[Ni(H2PO4)(H2O)5]+ (solvent: water) (octahedral, triplet, ligand bound by 1 phosphoryl O, protonated at phosphoryl O ×2; ligand, in any protonation state: phosphate) was studied in B3LYP-D4/C-PCM with no outer waters, where its bond length from Ni to the ligand's phosphoryl O equals 2.052 Å, its shortest Ni–O(water) distance equals 2.092 Å and its maximum Ni–O distance to coordinated water equals 2.102 Å.